LAK on r²SCAN geometries gives an O atom (bonded to 2 Ga and 1 Zn; 2.96 Å from the defect) at interstitial H (charge +1; as a hydroxyl; nearest metals Ga at 2.5 Å, Ga at 2.6 Å, In at 2.9 Å, In at 3.3 Å and Zn at 3.5 Å) in amorphous mixed oxide of indium, gallium and zinc in the atomic proportions 1:3:2 (remark: such values missed their lab check; a learned potential made the glass; the sign means little, as η is near 1) a quadrupole coupling C_Q of ¹⁷O of 4.49 MHz.
LAK on r²SCAN geometries gives an O atom (bonded to 2 Ga and 1 Zn at 1.87 to 1.96 Å) in amorphous form of InGaZnO4 (defect-free quenched configuration #8) (remark: such values missed their lab check; a learned potential made the glass) a quadrupole coupling C_Q of ¹⁷O of 4.60 MHz.